Computed values

crystal  symmetry  case  functional  remark  result
CoPt$_4$Ni$_3$ intermetallic  I4/mmm  at p = 4.5 GPa  PBEsol+DMFT  -  largest lasting magnetic moment of any d shell in the paramagnetic regime 1.293 Bohr magnetons; largest unscreened (instantaneous) d-shell local moment 1.804 Bohr magnetons; mass enhancement m*/m 1.943
MgTiZn intermetallic  P4/nmm  -  r2SCAN  -  ΔH$_f$ -0.11 eV per atom
titanium tantalum boride TiTa$_3$B$_4$  Pmm2  uniaxially strained by -2.4% along [001]  PBEsol+DMFT  -  computed bandgap 0.00 eV
TiAg$_3$ intermetallic  I4/mmm  -  PBEsol  -  bulk elastic modulus 129 GPa
Rb2TlBr3  Immm  -  PBEsol  without LO-TO splitting  highest-frequency Γ mode without LO–TO splitting 102 1/cm
Mn$_2$FeCo intermetallic  Amm2  (001) biaxial strain, ε = -1%  PET-MAD-S 1.6 (machine-learned potential)  -  mean atomic volume 10.1 Å3/atom
Nb  Im-3m  -1.6% biaxial strain in the (110) plane  MACE-MPA-0 (machine-learned potential)  -  strain energy 0.508 meV atom⁻¹; average in-plane stress (tensile positive) -0.440 GPa
ZrMo2S8  P-3m1  -  r2SCAN+D3(BJ)  -  CBM effective mass 0.72 m₀